Computed values

Q: What does HSE06 give for the CsCaI3 (10-10) surface (R-3c) (10.0 Å film)?
A: The mean nearest-neighbour (NN) spacing is 3.165 Å, the film thickness (nucleus to nucleus) is 9.598 Å and the shortest interatomic distance d_min is 2.932 Å.